Relaxed structures from a DFT study of these cases:
- a 2-atom Mg cluster on TiN(111), with a full layer of F in the places of the next N
- a single Mg adatom on TiN(111), with a full layer of F in the places of the next N
- a 3-atom Mg cluster on TiN(111), with a full layer of F in the places of the next N
- a 4-atom Mg cluster on TiN(111), with a full layer of F in the places of the next N

They can include metastable forms and reference structures, such as a clean host or a free molecule. Learned potentials proposed many of the starting structures, and made any amorphous part.

A slab (F12MgN36O12Ti48), relaxed in r2SCAN+rVV10 with the first 48 atoms held:
109
Lattice="10.3475 0 0 -5.1737 8.9612 0 0 0 27.9" pbc="T T F"
O 1.725 0 2
O 6.898 0 2
O -0.862 1.494 2
O 4.311 1.494 2
O 1.725 2.987 2
O 6.898 2.987 2
O -0.862 4.481 2
O 4.311 4.481 2
O -3.449 5.974 2
O 1.725 5.974 2
O -0.862 7.468 2
O 4.311 7.468 2
Ti 3.449 0 2.95
Ti 8.623 0 2.95
Ti 0.862 1.494 2.95
Ti 6.036 1.494 2.95
Ti -1.725 2.987 2.95
Ti 3.449 2.987 2.95
Ti 0.862 4.481 2.95
Ti 6.036 4.481 2.95
Ti -1.725 5.974 2.95
Ti 3.449 5.974 2.95
Ti -4.312 7.468 2.95
Ti 0.862 7.468 2.95
N 0 0 4.17
N 5.174 0 4.17
N 2.587 1.494 4.17
N 7.761 1.494 4.17
N 0 2.987 4.17
N 5.174 2.987 4.17
N -2.587 4.481 4.17
N 2.587 4.481 4.17
N 0 5.974 4.17
N 5.174 5.974 4.17
N -2.587 7.468 4.17
N 2.587 7.468 4.17
Ti 1.725 0 5.389
Ti 6.898 0 5.389
Ti -0.862 1.494 5.389
Ti 4.311 1.494 5.389
Ti 1.725 2.987 5.389
Ti 6.898 2.987 5.389
Ti -0.862 4.481 5.389
Ti 4.311 4.481 5.389
Ti -3.449 5.974 5.389
Ti 1.725 5.974 5.389
Ti -0.862 7.468 5.389
Ti 4.311 7.468 5.389
N 3.449 0 6.627
N 8.624 0 6.624
N 0.862 1.493 6.624
N 6.035 1.495 6.624
N -1.724 2.987 6.627
N 3.45 2.987 6.624
N 0.862 4.481 6.624
N 6.036 4.48 6.624
N -1.724 5.974 6.624
N 3.449 5.975 6.627
N -4.312 7.469 6.624
N 0.862 7.467 6.623
Ti 0.001 0.001 7.873
Ti 5.178 -0.001 7.873
Ti 2.584 1.497 7.873
Ti 7.759 1.49 7.873
Ti 0.004 2.986 7.874
Ti 5.175 2.989 7.873
Ti -2.589 4.484 7.873
Ti 2.585 4.478 7.874
Ti 0 5.976 7.873
Ti 5.178 5.973 7.873
Ti -2.588 7.465 7.874
Ti 2.584 7.471 7.874
N 1.722 0 9.084
N 6.898 0 9.069
N -0.86 1.491 9.084
N 4.313 1.497 9.089
N 1.724 2.986 9.07
N 6.894 2.988 9.084
N -0.861 4.484 9.089
N 4.314 4.478 9.084
N -3.45 5.974 9.069
N 1.721 5.976 9.085
N -0.86 7.465 9.084
N 4.313 7.471 9.088
Ti 8.608 0.005 10.17
Ti 0.87 1.504 10.169
Ti 6.047 1.481 10.17
Ti 3.434 2.991 10.17
Ti 8.62 2.984 10.168
Ti 0.874 4.469 10.169
Ti 6.042 4.493 10.17
Ti -1.741 5.978 10.169
Ti 3.448 5.97 10.168
Ti -4.301 7.456 10.17
Ti 0.869 7.482 10.169
Ti -1.726 8.957 10.168
F 0 -0.001 11.404
F 5.169 0.002 11.425
F 2.59 1.49 11.424
F 7.763 1.498 11.431
F -0.006 2.985 11.425
F 5.174 2.986 11.403
F -2.584 4.478 11.425
F 2.592 4.485 11.432
F -0.002 5.978 11.404
F 5.169 5.976 11.425
F -2.585 7.472 11.43
F 2.59 7.465 11.424
Mg 0.533 4.543 14.637

A slab (F12MgN36O12Ti48), relaxed in r2SCAN+rVV10 with the first 48 atoms held:
109
Lattice="10.3475 0 0 -5.1737 8.9612 0 0 0 27.9" pbc="T T F"
O 1.725 0 2
O 6.898 0 2
O -0.862 1.494 2
O 4.311 1.494 2
O 1.725 2.987 2
O 6.898 2.987 2
O -0.862 4.481 2
O 4.311 4.481 2
O -3.449 5.974 2
O 1.725 5.974 2
O -0.862 7.468 2
O 4.311 7.468 2
Ti 3.449 0 2.95
Ti 8.623 0 2.95
Ti 0.862 1.494 2.95
Ti 6.036 1.494 2.95
Ti -1.725 2.987 2.95
Ti 3.449 2.987 2.95
Ti 0.862 4.481 2.95
Ti 6.036 4.481 2.95
Ti -1.725 5.974 2.95
Ti 3.449 5.974 2.95
Ti -4.312 7.468 2.95
Ti 0.862 7.468 2.95
N 0 0 4.17
N 5.174 0 4.17
N 2.587 1.494 4.17
N 7.761 1.494 4.17
N 0 2.987 4.17
N 5.174 2.987 4.17
N -2.587 4.481 4.17
N 2.587 4.481 4.17
N 0 5.974 4.17
N 5.174 5.974 4.17
N -2.587 7.468 4.17
N 2.587 7.468 4.17
Ti 1.725 0 5.389
Ti 6.898 0 5.389
Ti -0.862 1.494 5.389
Ti 4.311 1.494 5.389
Ti 1.725 2.987 5.389
Ti 6.898 2.987 5.389
Ti -0.862 4.481 5.389
Ti 4.311 4.481 5.389
Ti -3.449 5.974 5.389
Ti 1.725 5.974 5.389
Ti -0.862 7.468 5.389
Ti 4.311 7.468 5.389
N 3.449 0 6.626
N 8.623 0 6.623
N 0.863 1.493 6.624
N 6.036 1.495 6.625
N -1.725 2.987 6.626
N 3.45 2.987 6.623
N 0.862 4.481 6.625
N 6.036 4.48 6.624
N -1.724 5.974 6.623
N 3.449 5.974 6.626
N -4.311 7.469 6.625
N 0.862 7.467 6.624
Ti 5.175 0 7.874
Ti 10.345 0.001 7.873
Ti 2.587 1.497 7.873
Ti 7.761 1.49 7.873
Ti 0.002 2.986 7.874
Ti 5.171 2.988 7.874
Ti -2.587 4.484 7.873
Ti 2.587 4.478 7.873
Ti -0.002 5.975 7.873
Ti 5.176 5.974 7.873
Ti -2.586 7.465 7.874
Ti 2.586 7.471 7.873
N 1.723 0.001 9.089
N 6.9 -0.001 9.075
N 4.311 1.497 9.084
N 9.485 1.491 9.079
N 1.726 2.987 9.075
N 6.897 2.988 9.089
N -0.862 4.484 9.084
N 4.312 4.478 9.08
N -3.447 5.975 9.073
N 1.724 5.974 9.088
N -0.862 7.465 9.08
N 4.311 7.471 9.084
Ti 8.617 0.004 10.17
Ti 0.859 1.505 10.169
Ti 6.038 1.482 10.169
Ti -1.718 2.984 10.169
Ti 3.442 2.99 10.169
Ti 0.864 4.469 10.169
Ti 6.035 4.495 10.168
Ti -1.731 5.977 10.17
Ti 3.457 5.971 10.169
Ti 0.861 7.478 10.168
Ti 6.037 7.456 10.169
Ti -1.718 8.958 10.168
F 0.001 0 11.41
F 2.584 1.49 11.419
F 7.76 1.497 11.424
F -0.002 2.988 11.431
F 5.177 2.99 11.41
F -2.586 4.478 11.418
F 2.587 4.484 11.423
F 0.002 5.974 11.41
F 5.172 5.976 11.431
F -2.587 7.471 11.423
F 2.587 7.465 11.418
F -0.001 8.959 11.432
Mg 4.449 1.627 14.638

A slab (F12MgN36O12Ti48), relaxed in RPBE with the first 48 atoms held:
109
Lattice="10.3475 0 0 -5.1737 8.9612 0 0 0 27.9" pbc="T T F"
O 1.725 0 2
O 6.898 0 2
O -0.862 1.494 2
O 4.311 1.494 2
O 1.725 2.987 2
O 6.898 2.987 2
O -0.862 4.481 2
O 4.311 4.481 2
O -3.449 5.974 2
O 1.725 5.974 2
O -0.862 7.468 2
O 4.311 7.468 2
Ti 3.449 0 2.95
Ti 8.623 0 2.95
Ti 0.862 1.494 2.95
Ti 6.036 1.494 2.95
Ti -1.725 2.987 2.95
Ti 3.449 2.987 2.95
Ti 0.862 4.481 2.95
Ti 6.036 4.481 2.95
Ti -1.725 5.974 2.95
Ti 3.449 5.974 2.95
Ti -4.312 7.468 2.95
Ti 0.862 7.468 2.95
N 0 0 4.17
N 5.174 0 4.17
N 2.587 1.494 4.17
N 7.761 1.494 4.17
N 0 2.987 4.17
N 5.174 2.987 4.17
N -2.587 4.481 4.17
N 2.587 4.481 4.17
N 0 5.974 4.17
N 5.174 5.974 4.17
N -2.587 7.468 4.17
N 2.587 7.468 4.17
Ti 1.725 0 5.389
Ti 6.898 0 5.389
Ti -0.862 1.494 5.389
Ti 4.311 1.494 5.389
Ti 1.725 2.987 5.389
Ti 6.898 2.987 5.389
Ti -0.862 4.481 5.389
Ti 4.311 4.481 5.389
Ti -3.449 5.974 5.389
Ti 1.725 5.974 5.389
Ti -0.862 7.468 5.389
Ti 4.311 7.468 5.389
N 3.449 0 6.662
N 8.624 0 6.659
N 0.862 1.493 6.658
N 6.035 1.495 6.659
N -1.724 2.987 6.662
N 3.45 2.987 6.659
N 0.862 4.481 6.659
N 6.036 4.48 6.658
N -1.724 5.974 6.659
N 3.449 5.975 6.662
N -4.312 7.469 6.659
N 0.862 7.467 6.658
Ti 0.001 0.001 7.924
Ti 5.178 -0.001 7.924
Ti 2.584 1.497 7.924
Ti 7.759 1.49 7.924
Ti 0.004 2.986 7.925
Ti 5.174 2.989 7.925
Ti -2.589 4.484 7.924
Ti 2.585 4.478 7.924
Ti 0 5.975 7.925
Ti 5.178 5.973 7.924
Ti -2.588 7.465 7.924
Ti 2.584 7.471 7.925
N 6.898 -0.001 9.146
N 1.724 2.987 9.146
N -3.449 5.974 9.146
N 1.722 0.001 9.163
N -0.86 1.492 9.162
N 4.313 1.496 9.167
N 6.895 2.988 9.163
N -0.861 4.483 9.167
N 4.314 4.478 9.162
N 1.722 5.975 9.163
N -0.86 7.465 9.162
N 4.313 7.47 9.167
Ti 8.607 0.004 10.269
Ti 0.869 1.506 10.269
Ti 6.047 1.481 10.269
Ti 3.433 2.991 10.269
Ti 8.621 2.984 10.269
Ti 0.874 4.468 10.269
Ti 6.043 4.494 10.269
Ti -1.74 5.978 10.269
Ti 3.448 5.97 10.269
Ti -4.301 7.455 10.269
Ti 0.869 7.481 10.27
Ti -1.726 8.958 10.269
F 0 -0.001 11.557
F 5.17 0.001 11.58
F 2.59 1.49 11.579
F 7.762 1.497 11.586
F -0.004 2.988 11.581
F 5.174 2.987 11.557
F -2.585 4.478 11.579
F 2.589 4.484 11.587
F 0 5.974 11.558
F 5.17 5.975 11.58
F -2.585 7.471 11.585
F 2.59 7.465 11.579
Mg 0.501 4.549 15.515

A slab (F12MgN36O12Ti48), relaxed in PBEsol with the first 48 atoms held:
109
Lattice="10.3475 0 0 -5.1737 8.9612 0 0 0 27.9" pbc="T T F"
O 1.725 0 2
O 6.898 0 2
O -0.862 1.494 2
O 4.311 1.494 2
O 1.725 2.987 2
O 6.898 2.987 2
O -0.862 4.481 2
O 4.311 4.481 2
O -3.449 5.974 2
O 1.725 5.974 2
O -0.862 7.468 2
O 4.311 7.468 2
Ti 3.449 0 2.95
Ti 8.623 0 2.95
Ti 0.862 1.494 2.95
Ti 6.036 1.494 2.95
Ti -1.725 2.987 2.95
Ti 3.449 2.987 2.95
Ti 0.862 4.481 2.95
Ti 6.036 4.481 2.95
Ti -1.725 5.974 2.95
Ti 3.449 5.974 2.95
Ti -4.312 7.468 2.95
Ti 0.862 7.468 2.95
N 0 0 4.17
N 5.174 0 4.17
N 2.587 1.494 4.17
N 7.761 1.494 4.17
N 0 2.987 4.17
N 5.174 2.987 4.17
N -2.587 4.481 4.17
N 2.587 4.481 4.17
N 0 5.974 4.17
N 5.174 5.974 4.17
N -2.587 7.468 4.17
N 2.587 7.468 4.17
Ti 1.725 0 5.389
Ti 6.898 0 5.389
Ti -0.862 1.494 5.389
Ti 4.311 1.494 5.389
Ti 1.725 2.987 5.389
Ti 6.898 2.987 5.389
Ti -0.862 4.481 5.389
Ti 4.311 4.481 5.389
Ti -3.449 5.974 5.389
Ti 1.725 5.974 5.389
Ti -0.862 7.468 5.389
Ti 4.311 7.468 5.389
N 3.449 0 6.615
N 8.624 0 6.612
N 0.862 1.493 6.611
N 6.035 1.495 6.612
N -1.724 2.987 6.615
N 3.45 2.987 6.612
N 0.862 4.481 6.612
N 6.036 4.48 6.611
N -1.724 5.974 6.612
N 3.449 5.975 6.615
N -4.312 7.469 6.612
N 0.862 7.467 6.611
Ti 0.001 0.001 7.848
Ti 5.178 -0.001 7.849
Ti 2.584 1.497 7.849
Ti 7.759 1.49 7.849
Ti 0.004 2.986 7.85
Ti 5.175 2.989 7.849
Ti -2.589 4.484 7.849
Ti 2.585 4.478 7.849
Ti 0 5.976 7.849
Ti 5.178 5.973 7.849
Ti -2.588 7.465 7.849
Ti 2.584 7.471 7.85
N 6.898 0 9.037
N 1.724 2.986 9.039
N -3.45 5.974 9.038
N 1.722 0 9.053
N -0.86 1.491 9.053
N 4.313 1.497 9.057
N 6.894 2.988 9.053
N -0.861 4.484 9.057
N 4.314 4.478 9.052
N 1.721 5.976 9.054
N -0.86 7.465 9.053
N 4.313 7.471 9.057
Ti 8.608 0.005 10.125
Ti 0.87 1.504 10.125
Ti 6.047 1.481 10.126
Ti 3.434 2.991 10.125
Ti 8.62 2.984 10.124
Ti 0.874 4.469 10.125
Ti 6.042 4.493 10.126
Ti -1.741 5.978 10.125
Ti 3.448 5.97 10.124
Ti -4.301 7.456 10.125
Ti 0.869 7.482 10.125
Ti -1.726 8.957 10.124
F 0 -0.001 11.361
F 5.169 0.002 11.383
F 2.59 1.49 11.382
F 7.763 1.498 11.389
F -0.006 2.985 11.382
F 5.174 2.986 11.361
F -2.584 4.478 11.382
F 2.592 4.485 11.389
F -0.002 5.978 11.362
F 5.169 5.976 11.383
F -2.585 7.472 11.388
F 2.59 7.465 11.381
Mg 0.533 4.543 14.594

A slab (F12Mg2N36O12Ti48), relaxed in r2SCAN+rVV10 with the first 48 atoms held:
110
Lattice="10.3475 0 0 -5.1737 8.9612 0 0 0 27.9" pbc="T T F"
O 1.725 0 2
O 6.898 0 2
O -0.862 1.494 2
O 4.311 1.494 2
O 1.725 2.987 2
O 6.898 2.987 2
O -0.862 4.481 2
O 4.311 4.481 2
O -3.449 5.974 2
O 1.725 5.974 2
O -0.862 7.468 2
O 4.311 7.468 2
Ti 3.449 0 2.95
Ti 8.623 0 2.95
Ti 0.862 1.494 2.95
Ti 6.036 1.494 2.95
Ti -1.725 2.987 2.95
Ti 3.449 2.987 2.95
Ti 0.862 4.481 2.95
Ti 6.036 4.481 2.95
Ti -1.725 5.974 2.95
Ti 3.449 5.974 2.95
Ti -4.312 7.468 2.95
Ti 0.862 7.468 2.95
N 0 0 4.17
N 5.174 0 4.17
N 2.587 1.494 4.17
N 7.761 1.494 4.17
N 0 2.987 4.17
N 5.174 2.987 4.17
N -2.587 4.481 4.17
N 2.587 4.481 4.17
N 0 5.974 4.17
N 5.174 5.974 4.17
N -2.587 7.468 4.17
N 2.587 7.468 4.17
Ti 1.725 0 5.389
Ti 6.898 0 5.389
Ti -0.862 1.494 5.389
Ti 4.311 1.494 5.389
Ti 1.725 2.987 5.389
Ti 6.898 2.987 5.389
Ti -0.862 4.481 5.389
Ti 4.311 4.481 5.389
Ti -3.449 5.974 5.389
Ti 1.725 5.974 5.389
Ti -0.862 7.468 5.389
Ti 4.311 7.468 5.389
N 3.444 0.003 6.625
N 0.867 1.491 6.625
N 6.036 1.492 6.637
N 3.448 2.984 6.624
N 8.619 2.986 6.626
N 0.861 4.479 6.635
N 6.042 4.481 6.624
N -1.727 5.97 6.625
N 3.447 5.981 6.624
N -4.312 7.468 6.635
N 0.864 7.464 6.625
N 3.447 8.958 6.626
Ti 10.337 0.002 7.865
Ti 2.588 1.495 7.877
Ti 7.766 1.486 7.874
Ti -0.002 2.971 7.863
Ti 5.171 2.994 7.86
Ti -2.582 4.478 7.869
Ti 2.594 4.482 7.857
Ti -0.011 5.974 7.869
Ti 5.171 5.968 7.868
Ti -2.582 7.458 7.864
Ti 2.583 7.473 7.869
Ti -0.011 8.951 7.86
N 9.474 1.495 8.993
N 4.324 4.502 8.979
N -0.854 7.455 8.987
N 1.739 0.025 9.132
N 4.29 1.502 9.12
N 1.74 2.971 9.12
N 6.911 2.978 9.129
N -0.891 4.482 9.114
N 1.712 5.986 9.12
N 6.904 5.954 9.119
N 4.292 7.465 9.119
N 1.74 8.939 9.114
Ti 3.503 3.091 10.128
Ti 8.679 0.077 10.199
Ti 0.747 1.506 10.192
Ti 6.031 1.453 10.171
Ti 8.654 2.921 10.193
Ti 0.833 4.465 10.159
Ti 5.962 4.489 10.182
Ti 3.491 5.914 10.18
Ti -1.687 6.061 10.197
Ti -4.311 7.467 10.175
Ti 0.79 7.463 10.189
Ti -1.651 8.864 10.185
F 7.766 4.466 11.38
F 2.569 7.466 11.378
F 2.651 1.53 11.476
F 7.697 1.5 11.506
F 0.039 5.923 11.506
F 5.181 5.99 11.487
F -2.613 7.492 11.5
F -5.139 8.947 11.5
F 5.108 2.889 11.643
F 2.514 4.438 11.633
F 4.974 0.3 11.832
F 0.346 3.011 11.813
Mg 4.168 1.683 12.992
Mg 1.82 3.24 13.129

A slab (F12Mg2N36O12Ti48), relaxed in r2SCAN+rVV10 with the first 48 atoms held:
110
Lattice="10.3475 0 0 -5.1737 8.9612 0 0 0 27.9" pbc="T T F"
O 1.725 0 2
O 6.898 0 2
O -0.862 1.494 2
O 4.311 1.494 2
O 1.725 2.987 2
O 6.898 2.987 2
O -0.862 4.481 2
O 4.311 4.481 2
O -3.449 5.974 2
O 1.725 5.974 2
O -0.862 7.468 2
O 4.311 7.468 2
Ti 3.449 0 2.95
Ti 8.623 0 2.95
Ti 0.862 1.494 2.95
Ti 6.036 1.494 2.95
Ti -1.725 2.987 2.95
Ti 3.449 2.987 2.95
Ti 0.862 4.481 2.95
Ti 6.036 4.481 2.95
Ti -1.725 5.974 2.95
Ti 3.449 5.974 2.95
Ti -4.312 7.468 2.95
Ti 0.862 7.468 2.95
N 0 0 4.17
N 5.174 0 4.17
N 2.587 1.494 4.17
N 7.761 1.494 4.17
N 0 2.987 4.17
N 5.174 2.987 4.17
N -2.587 4.481 4.17
N 2.587 4.481 4.17
N 0 5.974 4.17
N 5.174 5.974 4.17
N -2.587 7.468 4.17
N 2.587 7.468 4.17
Ti 1.725 0 5.389
Ti 6.898 0 5.389
Ti -0.862 1.494 5.389
Ti 4.311 1.494 5.389
Ti 1.725 2.987 5.389
Ti 6.898 2.987 5.389
Ti -0.862 4.481 5.389
Ti 4.311 4.481 5.389
Ti -3.449 5.974 5.389
Ti 1.725 5.974 5.389
Ti -0.862 7.468 5.389
Ti 4.311 7.468 5.389
N 8.626 0 6.625
N 0.862 1.488 6.626
N 6.031 1.498 6.624
N -1.724 2.987 6.637
N 3.454 2.986 6.625
N 0.864 4.483 6.625
N 6.038 4.478 6.626
N -1.721 5.974 6.626
N 3.45 5.973 6.636
N -4.312 7.473 6.626
N 0.858 7.462 6.624
N -1.725 8.96 6.636
Ti 10.344 0 7.875
Ti 2.591 1.502 7.865
Ti 7.756 1.488 7.859
Ti 0.014 2.982 7.864
Ti 5.173 2.993 7.87
Ti -2.583 4.49 7.871
Ti 2.592 4.471 7.867
Ti -0.004 5.969 7.869
Ti 5.189 5.979 7.865
Ti -2.584 7.458 7.867
Ti 2.581 7.471 7.86
Ti 0.008 8.96 7.866
N 6.874 -0.001 8.977
N 1.732 3.001 8.988
N 6.903 5.964 8.993
N 4.325 1.509 9.12
N 9.489 1.472 9.119
N 6.895 3.002 9.124
N -0.851 4.504 9.118
N 4.325 4.454 9.113
N 1.72 5.959 9.122
N -0.851 7.451 9.119
N 4.315 7.49 9.123
N -3.479 8.96 9.132
Ti 8.504 0.001 10.128
Ti 6.067 1.423 10.184
Ti 0.91 1.601 10.182
Ti -1.697 3.001 10.168
Ti 3.357 2.981 10.198
Ti 0.908 4.424 10.19
Ti 6.077 4.538 10.191
Ti -1.819 5.982 10.2
Ti 3.477 5.952 10.161
Ti 6.081 7.363 10.191
Ti 0.889 7.537 10.181
Ti -1.724 8.96 10.176
F 5.185 3 11.381
F 0.01 5.961 11.38
F 5.154 -0.001 11.489
F 10.28 0.041 11.481
F 2.579 1.46 11.499
F 7.785 4.42 11.506
F 2.613 4.541 11.511
F -2.592 7.504 11.499
F 7.879 1.494 11.645
F 2.66 7.434 11.632
F -0.156 2.678 11.817
F 4.977 6.271 11.814
Mg 9.395 1.297 12.994
Mg 4.051 7.446 13.122

A slab (F12Mg2N36O12Ti48, net moment 0.9 μB), relaxed in r2SCAN+rVV10 with the first 48 atoms held:
110
Lattice="10.3475 0 0 -5.1737 8.9612 0 0 0 27.9" pbc="T T F"
O 1.725 0 2
O 6.898 0 2
O -0.862 1.494 2
O 4.311 1.494 2
O 1.725 2.987 2
O 6.898 2.987 2
O -0.862 4.481 2
O 4.311 4.481 2
O -3.449 5.974 2
O 1.725 5.974 2
O -0.862 7.468 2
O 4.311 7.468 2
Ti 3.449 0 2.95
Ti 8.623 0 2.95
Ti 0.862 1.494 2.95
Ti 6.036 1.494 2.95
Ti -1.725 2.987 2.95
Ti 3.449 2.987 2.95
Ti 0.862 4.481 2.95
Ti 6.036 4.481 2.95
Ti -1.725 5.974 2.95
Ti 3.449 5.974 2.95
Ti -4.312 7.468 2.95
Ti 0.862 7.468 2.95
N 0 0 4.17
N 5.174 0 4.17
N 2.587 1.494 4.17
N 7.761 1.494 4.17
N 0 2.987 4.17
N 5.174 2.987 4.17
N -2.587 4.481 4.17
N 2.587 4.481 4.17
N 0 5.974 4.17
N 5.174 5.974 4.17
N -2.587 7.468 4.17
N 2.587 7.468 4.17
Ti 1.725 0 5.389
Ti 6.898 0 5.389
Ti -0.862 1.494 5.389
Ti 4.311 1.494 5.389
Ti 1.725 2.987 5.389
Ti 6.898 2.987 5.389
Ti -0.862 4.481 5.389
Ti 4.311 4.481 5.389
Ti -3.449 5.974 5.389
Ti 1.725 5.974 5.389
Ti -0.862 7.468 5.389
Ti 4.311 7.468 5.389
N 3.45 0.002 6.635
N 8.627 0.002 6.624
N 0.86 1.49 6.625
N 6.032 1.499 6.624
N -1.724 2.989 6.635
N 3.451 2.986 6.626
N 0.861 4.482 6.626
N 6.036 4.477 6.624
N -1.718 5.974 6.625
N 3.449 5.974 6.635
N -4.312 7.472 6.624
N 0.859 7.466 6.624
Ti 5.183 0.003 7.873
Ti 2.578 1.501 7.874
Ti 7.754 1.49 7.867
Ti 0.01 2.983 7.875
Ti 5.17 2.992 7.871
Ti -2.589 4.49 7.873
Ti 2.582 4.472 7.875
Ti 0.006 5.974 7.871
Ti 5.186 5.976 7.865
Ti -2.586 7.461 7.867
Ti 2.582 7.479 7.866
Ti 5.172 8.959 7.873
N 6.883 0.002 9
N 1.726 2.99 9.018
N -3.44 5.962 9
N 4.32 1.507 9.113
N 9.493 1.474 9.117
N 6.878 3.002 9.111
N -0.855 4.495 9.113
N 4.317 4.468 9.107
N 1.711 5.973 9.107
N -0.84 7.458 9.111
N 4.321 7.485 9.117
N -3.47 8.958 9.117
Ti 3.444 5.965 10.146
Ti 8.524 0.014 10.151
Ti 6.079 1.439 10.182
Ti 0.908 1.573 10.181
Ti 3.381 2.984 10.185
Ti 8.62 2.985 10.173
Ti 0.894 4.42 10.185
Ti 6.07 4.539 10.184
Ti -1.793 5.984 10.182
Ti -4.25 7.388 10.151
Ti 0.896 7.526 10.184
Ti -1.726 8.958 10.173
F 5.176 3.001 11.371
F 0.011 5.983 11.371
F 5.155 -0.001 11.466
F 2.592 1.471 11.473
F 7.785 1.499 11.482
F -0.022 2.98 11.473
F -2.578 4.465 11.466
F 2.614 4.527 11.475
F -2.595 7.492 11.482
F 5.106 8.843 11.523
F 5.085 6.138 11.648
F 2.775 7.473 11.65
Mg 4.361 7.549 12.949
Mg 4.68 7.856 15.897

A slab (F12Mg2N36O12Ti48), relaxed in RPBE with the first 48 atoms held:
110
Lattice="10.3475 0 0 -5.1737 8.9612 0 0 0 27.9" pbc="T T F"
O 1.725 0 2
O 6.898 0 2
O -0.862 1.494 2
O 4.311 1.494 2
O 1.725 2.987 2
O 6.898 2.987 2
O -0.862 4.481 2
O 4.311 4.481 2
O -3.449 5.974 2
O 1.725 5.974 2
O -0.862 7.468 2
O 4.311 7.468 2
Ti 3.449 0 2.95
Ti 8.623 0 2.95
Ti 0.862 1.494 2.95
Ti 6.036 1.494 2.95
Ti -1.725 2.987 2.95
Ti 3.449 2.987 2.95
Ti 0.862 4.481 2.95
Ti 6.036 4.481 2.95
Ti -1.725 5.974 2.95
Ti 3.449 5.974 2.95
Ti -4.312 7.468 2.95
Ti 0.862 7.468 2.95
N 0 0 4.17
N 5.174 0 4.17
N 2.587 1.494 4.17
N 7.761 1.494 4.17
N 0 2.987 4.17
N 5.174 2.987 4.17
N -2.587 4.481 4.17
N 2.587 4.481 4.17
N 0 5.974 4.17
N 5.174 5.974 4.17
N -2.587 7.468 4.17
N 2.587 7.468 4.17
Ti 1.725 0 5.389
Ti 6.898 0 5.389
Ti -0.862 1.494 5.389
Ti 4.311 1.494 5.389
Ti 1.725 2.987 5.389
Ti 6.898 2.987 5.389
Ti -0.862 4.481 5.389
Ti 4.311 4.481 5.389
Ti -3.449 5.974 5.389
Ti 1.725 5.974 5.389
Ti -0.862 7.468 5.389
Ti 4.311 7.468 5.389
N 3.445 0.003 6.659
N 0.867 1.492 6.659
N 6.037 1.493 6.668
N 3.448 2.985 6.659
N 8.62 2.987 6.658
N 0.861 4.48 6.668
N 6.041 4.482 6.657
N -1.727 5.971 6.659
N 3.447 5.979 6.657
N -4.312 7.468 6.668
N 0.864 7.465 6.658
N 3.448 8.958 6.659
Ti 10.338 0.004 7.914
Ti 2.588 1.497 7.933
Ti 7.768 1.488 7.918
Ti 0 2.974 7.913
Ti 5.173 2.993 7.909
Ti -2.582 4.481 7.922
Ti 2.593 4.483 7.909
Ti -0.009 5.977 7.916
Ti 5.169 5.966 7.913
Ti -2.581 7.461 7.914
Ti 2.584 7.474 7.922
Ti -0.011 8.954 7.91
N 9.477 1.5 9.076
N 4.319 4.495 9.066
N -0.852 7.461 9.073
N 1.738 0.024 9.208
N 4.295 1.501 9.197
N 1.738 2.976 9.199
N 6.905 2.984 9.199
N -0.884 4.479 9.192
N 1.718 5.981 9.195
N 6.905 5.959 9.193
N 4.295 7.469 9.193
N 1.734 8.943 9.192
Ti 3.499 3.075 10.23
Ti 8.67 0.078 10.292
Ti 0.756 1.502 10.285
Ti 6.039 1.462 10.271
Ti 8.633 2.926 10.28
Ti 0.834 4.471 10.266
Ti 5.967 4.501 10.278
Ti 3.499 5.925 10.278
Ti -1.683 6.053 10.29
Ti 0.804 7.449 10.279
Ti 6.035 7.467 10.274
Ti -1.66 8.872 10.281
F 7.768 4.462 11.536
F 2.564 7.471 11.535
F 2.641 1.516 11.646
F 5.179 5.985 11.643
F -2.601 7.485 11.646
F -5.151 8.958 11.646
F 7.707 1.503 11.659
F 0.032 5.938 11.661
F 5.108 2.904 11.816
F 2.533 4.435 11.808
F 4.994 0.253 12.003
F 0.304 3.002 11.987
Mg 4.187 1.659 13.227
Mg 1.803 3.219 13.362
